Relaxed structures from a DFT study of Ru(EtCp)2 adsorbed on bare TiN(111), ending in Ti

They can include metastable forms and reference structures, such as a clean host or a free molecule. Learned potentials proposed many of the starting structures, and made any amorphous part.

A slab (C14H18N57O19RuTi76, net moment 5.9 μB), relaxed in r2SCAN+rVV10 with the first 76 atoms held:
185
Lattice="13.0203 0 0 -6.5102 11.2759 0 0 0 32" pbc="T T F"
O 1.713 0.198 5
O 6.853 0.791 5
O 11.992 1.385 5
O 4.112 1.978 5
O 9.251 2.572 5
O 1.371 3.165 5
O 6.51 3.759 5
O -1.371 4.352 5
O 3.769 4.946 5
O 8.909 5.539 5
O 1.028 6.133 5
O 6.168 6.726 5
O -1.713 7.319 5
O 3.426 7.913 5
O -4.454 8.506 5
O 0.685 9.1 5
O 5.825 9.693 5
O -2.056 10.287 5
O 3.084 10.88 5
Ti 3.426 0.396 5.95
Ti 8.566 0.989 5.95
Ti 0.685 1.583 5.95
Ti 5.825 2.176 5.95
Ti 10.964 2.769 5.95
Ti 3.084 3.363 5.95
Ti 8.223 3.957 5.95
Ti 0.343 4.55 5.95
Ti 5.482 5.143 5.95
Ti -2.398 5.737 5.95
Ti 2.741 6.33 5.95
Ti 7.881 6.924 5.95
Ti 0 7.517 5.95
Ti 5.14 8.111 5.95
Ti -2.741 8.704 5.95
Ti 2.398 9.298 5.95
Ti -5.482 9.891 5.95
Ti -0.343 10.485 5.95
Ti 4.797 11.078 5.95
N 0 0 7.17
N 5.14 0.594 7.17
N 10.279 1.187 7.17
N 2.398 1.78 7.17
N 7.538 2.374 7.17
N -0.343 2.967 7.17
N 4.797 3.561 7.17
N 9.937 4.154 7.17
N 2.056 4.748 7.17
N 7.195 5.341 7.17
N -0.685 5.935 7.17
N 4.454 6.528 7.17
N -3.426 7.122 7.17
N 1.713 7.715 7.17
N 6.853 8.309 7.17
N -1.028 8.902 7.17
N 4.112 9.495 7.17
N -3.769 10.089 7.17
N 1.371 10.682 7.17
Ti 1.713 0.198 8.389
Ti 6.853 0.791 8.389
Ti 11.992 1.385 8.389
Ti 4.112 1.978 8.389
Ti 9.251 2.572 8.389
Ti 1.371 3.165 8.389
Ti 6.51 3.759 8.389
Ti -1.371 4.352 8.389
Ti 3.769 4.946 8.389
Ti 8.909 5.539 8.389
Ti 1.028 6.133 8.389
Ti 6.168 6.726 8.389
Ti -1.713 7.319 8.389
Ti 3.426 7.913 8.389
Ti -4.454 8.506 8.389
Ti 0.685 9.1 8.389
Ti 5.825 9.693 8.389
Ti -2.056 10.287 8.389
Ti 3.084 10.88 8.389
N 3.435 0.396 9.623
N 8.562 0.988 9.626
N 0.691 1.578 9.623
N 5.83 2.18 9.623
N 10.957 2.767 9.621
N 3.085 3.36 9.62
N 8.216 3.961 9.624
N 0.35 4.543 9.613
N 5.48 5.153 9.624
N -2.398 5.733 9.618
N 2.744 6.339 9.631
N 7.876 6.931 9.627
N 0.011 7.515 9.624
N 5.136 8.114 9.633
N -2.735 8.701 9.623
N 2.396 9.304 9.634
N -5.486 9.891 9.629
N -0.341 10.487 9.627
N 4.796 11.078 9.628
Ti -0.345 2.965 10.836
Ti 4.808 3.561 10.845
Ti 2.07 4.756 10.836
Ti -0.675 5.919 10.847
Ti -3.445 7.121 10.845
Ti -0.993 8.912 10.841
Ti -3.766 10.094 10.821
Ti 13.017 0.001 10.874
Ti 5.154 0.607 10.864
Ti 10.269 1.182 10.869
Ti 2.403 1.76 10.866
Ti 7.541 2.388 10.862
Ti 9.933 4.151 10.851
Ti 7.191 5.36 10.877
Ti 4.436 6.544 10.886
Ti 1.737 7.72 10.872
Ti 6.843 8.319 10.882
Ti 4.109 9.506 10.87
Ti 1.351 10.69 10.896
N 4.132 1.966 12.049
N 1.381 3.165 12.047
N -1.69 7.286 11.999
N 1.702 0.206 12.082
N 6.847 0.802 12.094
N 11.99 1.393 12.078
N 9.245 2.568 12.08
N 6.512 3.761 12.083
N -1.376 4.338 12.063
N 3.776 4.951 12.074
N 8.877 5.55 12.071
N 1.042 6.119 12.113
N 6.182 6.745 12.096
N 3.425 7.912 12.124
N -4.456 8.523 12.075
N 0.675 9.112 12.11
N 5.822 9.705 12.097
N -2.074 10.283 12.06
N 3.079 10.877 12.098
Ti 3.109 3.376 13.148
Ti 3.421 0.387 13.229
Ti 8.549 0.976 13.206
Ti 0.663 1.665 13.234
Ti 5.81 2.178 13.181
Ti 10.938 2.758 13.19
Ti 8.238 3.966 13.204
Ti 0.316 4.503 13.236
Ti 5.507 5.164 13.186
Ti -2.373 5.713 13.165
Ti -0.043 7.46 13.236
Ti 5.157 8.115 13.203
Ti -2.697 8.595 13.222
Ti 2.382 9.291 13.194
Ti -5.428 9.941 13.204
Ti 4.812 11.094 13.213
Ti 2.716 6.255 13.33
Ti 7.943 6.97 13.285
Ti -0.449 10.469 13.286
C 2.199 4.416 14.822
C -3.687 9.994 14.842
C 0.959 3.534 15.008
Ru -1.022 6.359 15.034
C -1.398 9.4 14.993
C -2.29 10.62 15.012
H 3.156 3.857 15.086
C -3.617 8.503 15.139
H 7.557 7.212 15.295
C -2.161 8.175 15.383
H -0.401 9.515 15.443
H -4.513 10.51 15.355
H 1.138 2.546 15.465
C 1.989 5.699 15.504
C 0.015 4.431 15.743
H 4.351 0.039 15.846
C 8.369 7.719 15.905
H 2.814 6.213 15.995
C 0.688 5.628 16.17
H -0.807 3.987 16.299
H 8.886 6.878 16.379
H -1.999 7.773 16.41
H 6.943 9.263 16.45
C 7.581 8.52 16.936
H 0.261 8.36 17.042
H 1.923 7.863 17.32
C 0.478 6.252 17.531
H 6.935 7.861 17.518
H -4.76 9.038 17.615
C 0.894 7.713 17.651
H -0.565 6.122 17.841
H 1.069 5.653 18.239
H 0.82 8.05 18.685

The free adsorbate (C14H18Ru), relaxed in r2SCAN+rVV10:
33
C14H18Ru
Ru -0.235 -0.105 -0.196
C -1.476 -1.707 -1
C -1.314 -1.91 0.408
C -0.743 -3.115 1.088
C 0.333 -3.832 0.283
C -1.878 -0.769 1.065
C -2.382 0.127 0.073
C -2.131 -0.454 -1.207
H -1.156 -2.384 -1.778
H -0.341 -2.809 2.058
H -1.56 -3.816 1.304
H -0.066 -4.225 -0.653
H 0.744 -4.673 0.844
H 1.146 -3.147 0.037
H -1.916 -0.62 2.134
H -2.867 1.073 0.257
H -2.394 -0.026 -2.162
C 1.266 0.999 0.924
C 0.784 1.82 -0.146
C 0.169 3.176 -0.015
C 1.223 4.285 -0.026
C 1.104 1.148 -1.37
C 1.766 -0.078 -1.056
C 1.869 -0.17 0.366
H 1.186 1.233 1.976
H -0.54 3.331 -0.832
H -0.407 3.222 0.913
H 0.761 5.269 0.071
H 1.794 4.268 -0.955
H 1.928 4.158 0.798
H 0.876 1.511 -2.361
H 2.13 -0.804 -1.767
H 2.328 -0.973 0.921

A slab (C14H18N57O19RuTi76), relaxed in rev-vdW-DF2 with the first 76 atoms held:
185
Lattice="13.0385 0 0 -6.5193 11.2917 0 0 0 32.0448" pbc="T T F"
O 1.715 0.198 5.007
O 6.863 0.792 5.007
O 12.009 1.387 5.007
O 4.118 1.981 5.007
O 9.264 2.576 5.007
O 1.373 3.169 5.007
O 6.519 3.764 5.007
O -1.373 4.358 5.007
O 3.774 4.953 5.007
O 8.921 5.547 5.007
O 1.029 6.142 5.007
O 6.177 6.735 5.007
O -1.715 7.329 5.007
O 3.431 7.924 5.007
O -4.46 8.518 5.007
O 0.686 9.113 5.007
O 5.833 9.707 5.007
O -2.059 10.301 5.007
O 3.088 10.895 5.007
Ti 3.431 0.397 5.958
Ti 8.578 0.99 5.958
Ti 0.686 1.585 5.958
Ti 5.833 2.179 5.958
Ti 10.979 2.773 5.958
Ti 3.088 3.368 5.958
Ti 8.234 3.962 5.958
Ti 0.344 4.556 5.958
Ti 5.49 5.15 5.958
Ti -2.401 5.745 5.958
Ti 2.745 6.339 5.958
Ti 7.892 6.934 5.958
Ti 0 7.527 5.958
Ti 5.147 8.122 5.958
Ti -2.745 8.716 5.958
Ti 2.401 9.311 5.958
Ti -5.49 9.905 5.958
Ti -0.344 10.5 5.958
Ti 4.804 11.094 5.958
N 0 0 7.18
N 5.147 0.595 7.18
N 10.293 1.189 7.18
N 2.401 1.782 7.18
N 7.549 2.377 7.18
N -0.344 2.971 7.18
N 4.804 3.566 7.18
N 9.951 4.16 7.18
N 2.059 4.755 7.18
N 7.205 5.348 7.18
N -0.686 5.943 7.18
N 4.46 6.537 7.18
N -3.431 7.132 7.18
N 1.715 7.726 7.18
N 6.863 8.321 7.18
N -1.029 8.915 7.18
N 4.118 9.508 7.18
N -3.774 10.103 7.18
N 1.373 10.697 7.18
Ti 1.715 0.198 8.401
Ti 6.863 0.792 8.401
Ti 12.009 1.387 8.401
Ti 4.118 1.981 8.401
Ti 9.264 2.576 8.401
Ti 1.373 3.169 8.401
Ti 6.519 3.764 8.401
Ti -1.373 4.358 8.401
Ti 3.774 4.953 8.401
Ti 8.921 5.547 8.401
Ti 1.029 6.142 8.401
Ti 6.177 6.735 8.401
Ti -1.715 7.329 8.401
Ti 3.431 7.924 8.401
Ti -4.46 8.518 8.401
Ti 0.686 9.113 8.401
Ti 5.833 9.707 8.401
Ti -2.059 10.301 8.401
Ti 3.088 10.895 8.401
N 3.433 0.407 9.632
N 8.578 0.99 9.645
N 0.686 1.587 9.641
N 5.837 2.191 9.638
N 10.98 2.767 9.639
N 3.088 3.37 9.642
N 8.234 3.962 9.644
N 0.342 4.548 9.637
N 5.486 5.155 9.643
N -2.399 5.737 9.636
N 2.741 6.34 9.644
N 7.884 6.933 9.636
N 0.008 7.518 9.63
N 5.139 8.123 9.638
N -2.744 8.72 9.628
N 2.402 9.308 9.644
N -5.49 9.913 9.635
N -0.337 10.51 9.635
N 4.804 11.093 9.647
Ti -3.435 7.114 10.825
Ti -1.007 8.911 10.835
Ti -3.781 10.132 10.849
Ti 5.15 0.623 10.885
Ti 10.291 1.182 10.892
Ti 2.41 1.786 10.883
Ti 7.557 2.374 10.886
Ti -0.349 2.968 10.884
Ti 4.809 3.584 10.861
Ti 9.953 4.147 10.888
Ti 2.037 4.756 10.877
Ti 7.206 5.332 10.867
Ti -0.682 5.931 10.88
Ti 4.446 6.542 10.879
Ti 1.707 7.72 10.896
Ti 6.85 8.357 10.855
Ti 4.112 9.505 10.885
Ti 1.374 10.693 10.89
Ti -6.511 11.29 10.893
N -1.696 7.303 12.024
N -2.048 10.343 12.023
N 1.716 0.192 12.125
N 6.858 0.796 12.116
N 12.004 1.386 12.125
N 4.116 1.99 12.108
N 9.254 2.579 12.13
N 1.355 3.176 12.105
N 6.518 3.764 12.117
N -1.379 4.359 12.127
N 3.76 4.954 12.084
N 8.93 5.533 12.108
N 1.023 6.135 12.129
N 6.176 6.74 12.06
N 3.427 7.916 12.134
N -4.457 8.533 12.071
N 0.678 9.112 12.124
N 5.849 9.709 12.143
N 3.086 10.897 12.134
Ti -2.654 8.718 13.104
Ti 8.55 0.999 13.219
Ti 0.684 1.583 13.199
Ti 5.803 2.182 13.209
Ti 10.964 2.791 13.224
Ti 3.085 3.357 13.185
Ti 8.204 3.994 13.247
Ti 0.332 4.563 13.218
Ti -2.417 5.81 13.221
Ti 2.779 6.334 13.246
Ti 7.883 6.976 13.198
Ti -0.031 7.531 13.233
Ti 2.399 9.303 13.211
Ti -0.383 10.495 13.216
Ti 4.82 11.084 13.22
Ti 3.4 0.332 13.268
Ti 5.232 8.101 13.252
Ti -5.431 9.834 13.32
Ti 5.452 5.151 13.367
C -1.96 9.623 14.941
C -3.201 7.569 14.993
Ru 6.868 7.792 15.039
C -1.814 8.149 14.988
C -3.434 9.977 14.992
H 2.91 0.942 15.142
C 5.326 3.667 15.099
C 4.049 4.364 15.063
H 8.518 3.898 15.238
H 5.402 2.575 15.327
H 3.06 3.869 15.254
C 4.288 5.769 15.3
C 6.362 4.622 15.438
C -4.197 8.697 15.373
H -1.199 10.259 15.433
H -3.305 6.616 15.537
H -0.968 7.68 15.525
C 5.718 5.941 15.607
H 3.514 6.476 15.636
C -3.798 11.258 15.726
H -4.893 11.271 15.877
C 7.718 4.273 15.971
H 8.17 5.197 16.368
H 6.008 6.578 16.493
H -4.432 8.717 16.47
H 7.341 2.226 16.621
H 4.519 0.346 16.921
C 7.698 3.178 17.043
C 3.44 0.187 17.064
H 8.711 3.007 17.435
H 3.029 1.071 17.573
H -3.215 10.606 17.721
H 7.037 3.466 17.875

A slab (C14H18N57O19RuTi76, net moment 0.7 μB), relaxed in vdW-DF2 with the first 76 atoms held:
185
Lattice="13.3432 0 0 -6.6716 11.5556 0 0 0 32.7936" pbc="T T F"
O 1.756 0.203 5.124
O 7.023 0.811 5.124
O 12.289 1.419 5.124
O 4.214 2.027 5.124
O 9.48 2.636 5.124
O 1.405 3.243 5.124
O 6.671 3.852 5.124
O -1.405 4.46 5.124
O 3.862 5.069 5.124
O 9.13 5.676 5.124
O 1.054 6.285 5.124
O 6.321 6.893 5.124
O -1.756 7.5 5.124
O 3.511 8.109 5.124
O -4.564 8.717 5.124
O 0.702 9.326 5.124
O 5.97 9.933 5.124
O -2.107 10.542 5.124
O 3.16 11.15 5.124
Ti 3.511 0.406 6.098
Ti 8.778 1.014 6.098
Ti 0.702 1.622 6.098
Ti 5.97 2.23 6.098
Ti 11.236 2.838 6.098
Ti 3.16 3.446 6.098
Ti 8.427 4.055 6.098
Ti 0.351 4.663 6.098
Ti 5.618 5.271 6.098
Ti -2.457 5.879 6.098
Ti 2.809 6.487 6.098
Ti 8.076 7.096 6.098
Ti 0 7.703 6.098
Ti 5.267 8.312 6.098
Ti -2.809 8.92 6.098
Ti 2.458 9.529 6.098
Ti -5.618 10.136 6.098
Ti -0.352 10.745 6.098
Ti 4.916 11.353 6.098
N 0 0 7.348
N 5.268 0.609 7.348
N 10.534 1.216 7.348
N 2.458 1.824 7.348
N 7.725 2.433 7.348
N -0.352 3.041 7.348
N 4.916 3.649 7.348
N 10.183 4.257 7.348
N 2.107 4.866 7.348
N 7.373 5.473 7.348
N -0.702 6.082 7.348
N 4.564 6.69 7.348
N -3.511 7.299 7.348
N 1.756 7.906 7.348
N 7.023 8.515 7.348
N -1.054 9.123 7.348
N 4.214 9.73 7.348
N -3.862 10.339 7.348
N 1.405 10.947 7.348
Ti 1.756 0.203 8.597
Ti 7.023 0.811 8.597
Ti 12.289 1.419 8.597
Ti 4.214 2.027 8.597
Ti 9.48 2.636 8.597
Ti 1.405 3.243 8.597
Ti 6.671 3.852 8.597
Ti -1.405 4.46 8.597
Ti 3.862 5.069 8.597
Ti 9.13 5.676 8.597
Ti 1.054 6.285 8.597
Ti 6.321 6.893 8.597
Ti -1.756 7.5 8.597
Ti 3.511 8.109 8.597
Ti -4.564 8.717 8.597
Ti 0.702 9.326 8.597
Ti 5.97 9.933 8.597
Ti -2.107 10.542 8.597
Ti 3.16 11.15 8.597
N 2.45 9.528 9.85
N 3.517 0.403 9.86
N 8.78 1.015 9.861
N 0.705 1.629 9.852
N 5.971 2.237 9.862
N 11.234 2.838 9.856
N 3.171 3.453 9.855
N 8.425 4.058 9.868
N 0.347 4.662 9.858
N 5.623 5.272 9.876
N -2.463 5.883 9.867
N 2.811 6.484 9.861
N 8.081 7.088 9.875
N -0.012 7.705 9.857
N 5.259 8.304 9.855
N -2.811 8.917 9.876
N -5.608 10.142 9.855
N -0.353 10.742 9.862
N 4.918 11.353 9.858
Ti 7.011 8.534 11.028
Ti 0.01 0.025 11.114
Ti 5.272 0.629 11.122
Ti 10.541 1.209 11.134
Ti 2.475 1.832 11.109
Ti 7.741 2.43 11.134
Ti -0.357 3.04 11.126
Ti 4.931 3.67 11.143
Ti 10.183 4.256 11.13
Ti 2.091 4.863 11.117
Ti -0.704 6.066 11.128
Ti 4.564 6.674 11.146
Ti 1.738 7.908 11.108
Ti -1.075 9.124 11.143
Ti 4.19 9.729 11.109
Ti -3.846 10.339 11.147
Ti 1.405 10.938 11.123
Ti 7.378 5.469 11.167
Ti -3.511 7.298 11.161
N 5.969 9.935 12.314
N 1.768 0.221 12.372
N 7.041 0.819 12.371
N 12.29 1.415 12.394
N 4.217 2.028 12.391
N 9.481 2.636 12.398
N 1.382 3.247 12.37
N 6.693 3.85 12.407
N -1.408 4.462 12.397
N 3.846 5.074 12.389
N 9.119 5.693 12.416
N 1.056 6.26 12.363
N 6.317 6.889 12.397
N -1.758 7.485 12.397
N 3.493 8.095 12.372
N -4.561 8.715 12.392
N 0.703 9.326 12.397
N -2.105 10.557 12.393
N 3.167 11.15 12.391
Ti 3.496 0.401 13.514
Ti 8.788 1.006 13.511
Ti 0.712 1.616 13.492
Ti 5.967 2.208 13.503
Ti 11.236 2.838 13.513
Ti 3.137 3.429 13.481
Ti 8.447 4.083 13.544
Ti 0.344 4.665 13.516
Ti -2.487 5.882 13.526
Ti 2.795 6.503 13.506
Ti 0.037 7.69 13.485
Ti 5.327 8.335 13.527
Ti 2.486 9.516 13.494
Ti -5.651 10.081 13.521
Ti -0.334 10.764 13.5
Ti 4.944 11.323 13.543
Ti 7.976 7.222 13.568
Ti 5.547 5.127 13.784
Ti -2.662 8.933 13.781
Ru 6.78 8.851 15.319
C 4.251 4.12 15.514
C -1.108 8.344 15.5
H 3.314 3.541 15.62
C 5.581 3.532 15.579
H -0.116 7.863 15.609
C -1.32 9.777 15.6
H 5.758 2.449 15.69
H 8.561 3.852 15.734
H -0.498 10.5 15.719
H 3.542 0.557 15.751
C 4.37 5.5 15.912
C -2.342 7.696 15.867
C 6.493 4.543 16.062
H 3.545 6.171 16.12
H -2.453 6.634 16.068
C -2.664 9.998 16.08
C 5.736 5.732 16.248
C -3.268 8.722 16.232
C 7.909 4.309 16.517
C -3.229 11.32 16.53
H 6.135 6.663 16.623
H -4.272 8.554 16.595
H -4.3 11.22 16.716
H 8.373 5.266 16.768
H 7.612 2.349 17.446
H 5.223 0.495 17.581
C 8.001 3.333 17.717
C 4.161 0.334 17.779
H 9.042 3.212 18.024
H 3.717 1.29 18.067
H 7.425 3.714 18.563
H -2.6 11.197 18.619

A slab (C14H18N57O19RuTi76), relaxed in rev-vdW-DF2 with the first 76 atoms held:
185
Lattice="13.0385 0 0 -6.5193 11.2917 0 0 0 32.0448" pbc="T T F"
O 1.715 0.198 5.007
O 6.863 0.792 5.007
O 12.009 1.387 5.007
O 4.118 1.981 5.007
O 9.264 2.576 5.007
O 1.373 3.169 5.007
O 6.519 3.764 5.007
O -1.373 4.358 5.007
O 3.774 4.953 5.007
O 8.921 5.547 5.007
O 1.029 6.142 5.007
O 6.177 6.735 5.007
O -1.715 7.329 5.007
O 3.431 7.924 5.007
O -4.46 8.518 5.007
O 0.686 9.113 5.007
O 5.833 9.707 5.007
O -2.059 10.301 5.007
O 3.088 10.895 5.007
Ti 3.431 0.397 5.958
Ti 8.578 0.99 5.958
Ti 0.686 1.585 5.958
Ti 5.833 2.179 5.958
Ti 10.979 2.773 5.958
Ti 3.088 3.368 5.958
Ti 8.234 3.962 5.958
Ti 0.344 4.556 5.958
Ti 5.49 5.15 5.958
Ti -2.401 5.745 5.958
Ti 2.745 6.339 5.958
Ti 7.892 6.934 5.958
Ti 0 7.527 5.958
Ti 5.147 8.122 5.958
Ti -2.745 8.716 5.958
Ti 2.401 9.311 5.958
Ti -5.49 9.905 5.958
Ti -0.344 10.5 5.958
Ti 4.804 11.094 5.958
N 0 0 7.18
N 5.147 0.595 7.18
N 10.293 1.189 7.18
N 2.401 1.782 7.18
N 7.549 2.377 7.18
N -0.344 2.971 7.18
N 4.804 3.566 7.18
N 9.951 4.16 7.18
N 2.059 4.755 7.18
N 7.205 5.348 7.18
N -0.686 5.943 7.18
N 4.46 6.537 7.18
N -3.431 7.132 7.18
N 1.715 7.726 7.18
N 6.863 8.321 7.18
N -1.029 8.915 7.18
N 4.118 9.508 7.18
N -3.774 10.103 7.18
N 1.373 10.697 7.18
Ti 1.715 0.198 8.401
Ti 6.863 0.792 8.401
Ti 12.009 1.387 8.401
Ti 4.118 1.981 8.401
Ti 9.264 2.576 8.401
Ti 1.373 3.169 8.401
Ti 6.519 3.764 8.401
Ti -1.373 4.358 8.401
Ti 3.774 4.953 8.401
Ti 8.921 5.547 8.401
Ti 1.029 6.142 8.401
Ti 6.177 6.735 8.401
Ti -1.715 7.329 8.401
Ti 3.431 7.924 8.401
Ti -4.46 8.518 8.401
Ti 0.686 9.113 8.401
Ti 5.833 9.707 8.401
Ti -2.059 10.301 8.401
Ti 3.088 10.895 8.401
N 3.426 0.394 9.635
N 8.57 0.987 9.637
N 0.682 1.587 9.634
N 5.832 2.179 9.639
N 10.979 2.773 9.637
N 3.09 3.374 9.635
N 8.235 3.963 9.636
N 0.34 4.56 9.634
N 5.493 5.155 9.639
N -2.401 5.747 9.639
N 2.748 6.343 9.633
N 7.896 6.934 9.643
N 0.001 7.528 9.642
N 5.15 8.125 9.642
N -2.745 8.717 9.645
N 2.402 9.312 9.638
N -5.494 9.9 9.641
N -0.348 10.498 9.642
N 4.8 11.09 9.635
Ti 0.003 0.014 10.857
Ti 5.145 0.608 10.871
Ti 10.275 1.173 10.864
Ti 2.393 1.799 10.85
Ti 7.542 2.395 10.871
Ti -0.339 2.979 10.882
Ti 4.809 3.567 10.873
Ti 9.946 4.162 10.879
Ti 2.059 4.77 10.865
Ti 7.223 5.344 10.876
Ti -0.686 5.941 10.88
Ti 4.463 6.548 10.886
Ti -3.425 7.136 10.891
Ti 1.723 7.723 10.878
Ti 6.861 8.315 10.878
Ti -1.03 8.903 10.88
Ti 4.107 9.506 10.874
Ti -3.789 10.092 10.878
Ti 1.367 10.688 10.887
N 1.681 0.207 12.094
N 6.866 0.801 12.087
N 12.002 1.398 12.078
N 4.111 2.006 12.088
N 9.265 2.577 12.102
N 1.369 3.18 12.095
N 6.507 3.755 12.12
N -1.376 4.359 12.113
N 3.775 4.957 12.096
N 8.937 5.54 12.111
N 1.028 6.141 12.112
N 6.182 6.721 12.101
N -1.714 7.335 12.127
N 3.419 7.928 12.118
N -4.46 8.5 12.103
N 0.693 9.103 12.095
N 5.842 9.711 12.102
N -2.056 10.299 12.098
N 3.083 10.887 12.106
Ti 3.399 0.404 13.161
Ti 8.571 1.01 13.192
Ti 10.986 2.768 13.199
Ti 3.074 3.379 13.169
Ti 8.206 3.934 13.213
Ti 0.345 4.54 13.212
Ti 5.482 5.14 13.193
Ti -2.405 5.753 13.201
Ti 2.737 6.334 13.206
Ti 7.874 6.938 13.197
Ti 0.019 7.536 13.193
Ti 2.409 9.337 13.205
Ti 4.851 11.078 13.204
Ti 0.65 1.545 13.276
Ti 5.821 2.089 13.273
Ti 5.13 8.133 13.293
Ti -2.798 8.762 13.28
Ti -5.448 9.896 13.29
Ti -0.345 10.522 13.256
H 7.561 2.365 14.224
H 6.855 8.238 14.18
C 12.909 0.069 14.645
H -4.163 9.042 14.81
H -0.523 9.418 14.845
C 5.097 0.358 14.877
H 4.596 7.2 14.938
C 4.592 9.517 15.063
C 1.128 0.487 15.304
H 1.439 1.563 15.304
H 3.666 10.115 15.292
C -1.24 10.219 15.27
Ru -3.433 10.529 15.341
C 5.824 10.294 15.477
C 4.477 8.132 15.664
C 4.47 0.91 16.065
H 3.477 7.933 16.075
H 4.136 1.944 16.158
H 5.242 7.916 16.423
C -5.268 11.005 16.534
C -1.627 9.986 16.64
C 6.634 10.117 16.595
H -1.199 7.908 16.654
C -2.13 11.226 17.111
H 1.68 0.129 17.448
C -1.428 8.702 17.386
H 6.469 9.403 17.401
H -3.51 8.132 17.604
H -0.53 8.802 18.024
H 3.984 0.115 18.105
C -2.624 8.281 18.24
H -2.412 7.341 18.77
H -2.871 9.042 18.995

A slab (C14H18N57O19RuTi76, net moment 0.8 μB), relaxed in vdW-DF2 with the first 76 atoms held:
185
Lattice="13.3432 0 0 -6.6716 11.5556 0 0 0 32.7936" pbc="T T F"
O 1.756 0.203 5.124
O 7.023 0.811 5.124
O 12.289 1.419 5.124
O 4.214 2.027 5.124
O 9.48 2.636 5.124
O 1.405 3.243 5.124
O 6.671 3.852 5.124
O -1.405 4.46 5.124
O 3.862 5.069 5.124
O 9.13 5.676 5.124
O 1.054 6.285 5.124
O 6.321 6.893 5.124
O -1.756 7.5 5.124
O 3.511 8.109 5.124
O -4.564 8.717 5.124
O 0.702 9.326 5.124
O 5.97 9.933 5.124
O -2.107 10.542 5.124
O 3.16 11.15 5.124
Ti 3.511 0.406 6.098
Ti 8.778 1.014 6.098
Ti 0.702 1.622 6.098
Ti 5.97 2.23 6.098
Ti 11.236 2.838 6.098
Ti 3.16 3.446 6.098
Ti 8.427 4.055 6.098
Ti 0.351 4.663 6.098
Ti 5.618 5.271 6.098
Ti -2.457 5.879 6.098
Ti 2.809 6.487 6.098
Ti 8.076 7.096 6.098
Ti 0 7.703 6.098
Ti 5.267 8.312 6.098
Ti -2.809 8.92 6.098
Ti 2.458 9.529 6.098
Ti -5.618 10.136 6.098
Ti -0.352 10.745 6.098
Ti 4.916 11.353 6.098
N 0 0 7.348
N 5.268 0.609 7.348
N 10.534 1.216 7.348
N 2.458 1.824 7.348
N 7.725 2.433 7.348
N -0.352 3.041 7.348
N 4.916 3.649 7.348
N 10.183 4.257 7.348
N 2.107 4.866 7.348
N 7.373 5.473 7.348
N -0.702 6.082 7.348
N 4.564 6.69 7.348
N -3.511 7.299 7.348
N 1.756 7.906 7.348
N 7.023 8.515 7.348
N -1.054 9.123 7.348
N 4.214 9.73 7.348
N -3.862 10.339 7.348
N 1.405 10.947 7.348
Ti 1.756 0.203 8.597
Ti 7.023 0.811 8.597
Ti 12.289 1.419 8.597
Ti 4.214 2.027 8.597
Ti 9.48 2.636 8.597
Ti 1.405 3.243 8.597
Ti 6.671 3.852 8.597
Ti -1.405 4.46 8.597
Ti 3.862 5.069 8.597
Ti 9.13 5.676 8.597
Ti 1.054 6.285 8.597
Ti 6.321 6.893 8.597
Ti -1.756 7.5 8.597
Ti 3.511 8.109 8.597
Ti -4.564 8.717 8.597
Ti 0.702 9.326 8.597
Ti 5.97 9.933 8.597
Ti -2.107 10.542 8.597
Ti 3.16 11.15 8.597
N 3.512 0.405 9.852
N 8.775 1.008 9.864
N 0.696 1.62 9.859
N 5.972 2.231 9.86
N 11.236 2.836 9.859
N 3.162 3.453 9.855
N 8.428 4.053 9.857
N 0.346 4.664 9.855
N 5.622 5.279 9.857
N -2.456 5.881 9.859
N 2.809 6.495 9.855
N 8.078 7.096 9.861
N 0.001 7.706 9.865
N 5.266 8.316 9.863
N -2.805 8.918 9.863
N 2.456 9.532 9.868
N -5.626 10.133 9.859
N -0.351 10.743 9.868
N 4.91 11.348 9.863
Ti 13.33 0.02 11.123
Ti 5.278 0.622 11.124
Ti 10.523 1.198 11.126
Ti 2.443 1.854 11.096
Ti 7.723 2.447 11.122
Ti -0.345 3.04 11.141
Ti 4.924 3.651 11.118
Ti 10.181 4.258 11.128
Ti 2.103 4.885 11.111
Ti 7.389 5.47 11.122
Ti -0.7 6.08 11.131
Ti 4.566 6.706 11.135
Ti -3.506 7.303 11.139
Ti 1.761 7.907 11.135
Ti 7.02 8.51 11.132
Ti -1.052 9.119 11.147
Ti 4.199 9.73 11.145
Ti -3.879 10.32 11.112
Ti 1.397 10.941 11.155
N 1.722 0.214 12.33
N 7.025 0.809 12.386
N 12.294 1.433 12.378
N 4.21 2.064 12.372
N 9.487 2.639 12.385
N 1.397 3.249 12.374
N 6.664 3.855 12.386
N -1.407 4.462 12.396
N 3.86 5.073 12.371
N 9.146 5.669 12.385
N 1.044 6.287 12.398
N 6.32 6.881 12.373
N -1.754 7.504 12.409
N 3.494 8.114 12.405
N -4.56 8.685 12.371
N 0.701 9.324 12.402
N 5.967 9.936 12.385
N -2.092 10.523 12.372
N 3.165 11.14 12.41
Ti 3.483 0.387 13.411
Ti 8.78 1.036 13.502
Ti 11.248 2.834 13.499
Ti 3.136 3.467 13.467
Ti 8.398 4.036 13.52
Ti 0.357 4.635 13.519
Ti 5.612 5.26 13.489
Ti -2.467 5.889 13.512
Ti 2.792 6.478 13.505
Ti 8.053 7.081 13.497
Ti 0.007 7.72 13.512
Ti 2.451 9.549 13.532
Ti 0.694 1.557 13.606
Ti 5.976 2.175 13.568
Ti 5.242 8.318 13.603
Ti -2.879 8.943 13.57
Ti -5.567 10.117 13.566
Ti -0.368 10.777 13.627
Ti 4.963 11.347 13.554
H 7.025 8.465 14.437
H 7.746 2.427 14.511
H -4.274 9.526 15.101
C 6.629 11.47 15.067
C 5.16 0.565 15.247
H 4.929 7.505 15.449
C 4.594 9.795 15.403
H -0.772 9.925 15.517
Ru -3.656 11.104 15.57
H 3.583 10.116 15.723
H 1.312 1.585 15.802
C -1.349 10.798 15.878
C 5.595 10.864 15.865
C 0.876 0.593 16.016
C 4.857 8.429 16.109
H 4.187 2.358 16.212
C 4.473 1.319 16.286
H 5.778 8.437 16.692
H 4.017 8.163 16.754
C -1.809 10.798 17.247
C 5.806 11.242 17.239
C 0.293 0.434 17.337
C 4.32 0.525 17.477
H -1.357 8.755 17.652
H 5.178 10.931 18.064
H 0.697 0.873 18.239
H -3.798 9.015 18.22
C -1.704 9.634 18.204
H 3.859 0.864 18.393
C -3.022 9.292 18.937
H -0.929 9.858 18.947
H -3.386 10.143 19.517
H -2.87 8.457 19.624
